Calculated properties

Cd<sub>5</sub>HgS<sub>6</sub> [#8], under biaxial strain of +0.5% in the (001) plane by Stillinger-Weber (force field) => volume 25.1 Å³/atom
sigma-Ta<sub>2</sub>Al, under uniaxial strain of -0.5% in the [110] direction by EAM (force field) => volume 18.1 Å³/atom